First-principles data

Task: estimate the MS2 result for CuAu-ordered AlGaN$_2$.
Answer: hole mass (harmonic mean over directions) 0.500 m_e

Task: estimate the PBE+D3(BJ) result for Sn$_4$S$_7$Se (Cm) ((100)-plane biaxial strain: +1.5%).
Answer: hole mass (harmonic mean over directions) 0.629 m_e, energy relative to the unstrained cell 4.273 meV/atom and mean in-plane stress, positive in tension 1.985 GPa

Task: estimate the PBE result for AlGaPSb (I2$_1$2$_1$2$_1$) ([100]–[001] shear strain: +1.8%).
Answer: hole mass (harmonic mean over directions) 0.145 m_e, energy relative to the unstrained cell 1.153 meV/atom and shear stress 0.811 GPa

Task: estimate the r2SCAN+rVV10 result for AlInBN$_3$ (P3m1).
Answer: hole mass (harmonic mean over directions) 0.580 m_e

Task: estimate the r²SCAN result for scandium sesquioxide (R$\bar{3}$c) (P = 4 GPa).
Answer: hole mass (harmonic mean over directions) 1.348 m_e

Task: estimate the PBE+D3(BJ) result for alpha-lithium aluminium oxide.
Answer: hole mass (harmonic mean over directions) 1.834 m_e

Q: What does LDA give for Zn$_2$SSe (Cm) ([001]–[010] shear strain: +5.4%)?
A: The hole mass (harmonic mean over directions) is 0.359 m_e, the energy relative to the unstrained cell is 5.058 meV/atom and the shear stress is 1.460 GPa.

Task: estimate the PBE+D3(BJ) result for Al$_3$In$_2$As$_5$ (C2).
Answer: hole mass (harmonic mean over directions) 0.163 m_e

Q: What does LDA give for W4S5Te3 (Pm) (at 2 GPa) (remark: doubtful: the gap is so narrow that the bands may be inverted)?
A: The hole mass (harmonic mean over directions) is 1.231 m_e.

Q: What does PBE+D3(BJ) give for H$_4$ScNF$_4$ (I4/mcm) (remark: doubtful)?
A: The hole mass (harmonic mean over directions) is 1.689 m_e.

Q: What does LDA give for ZrHf$_3$O$_8$ (P$\bar{4}$2m) (under uniaxial strain of -2% in the [001] direction) (remark: doubtful)?
A: The hole mass (harmonic mean over directions) is 1.528 m_e.

Task: estimate the PBE result for BaCaTi2O6 (P4mm, No. 99) (remark: doubtful).
Answer: hole mass (harmonic mean over directions) 1.400 m_e

Task: estimate the r²SCAN result for AlGaBP$_3$ (P3m1).
Answer: hole mass (harmonic mean over directions) 0.278 m_e

Task: estimate the PBE result for Zr$_3$SrBa$_2$O$_9$ (Cmmm) (remark: doubtful).
Answer: hole mass (harmonic mean over directions) 1.224 m_e

Q: What does LDA give for ZnCdCl$_2$Br$_2$ (Cm) ((100)-plane biaxial strain: +1%) (remark: doubtful)?
A: The hole mass (harmonic mean over directions) is 1.108 m_e.

Q: What does PBE give for tetragonal lead(II) titanate ((110)-plane biaxial strain: -1%) (remark: doubtful: it relaxed to a cell whose proportions differ from the given one's by over 8%)?
A: The hole mass (harmonic mean over directions) is 0.538 m_e, the energy relative to the unstrained cell is 1.488 meV/atom and the mean in-plane stress, positive in tension is -1.710 GPa.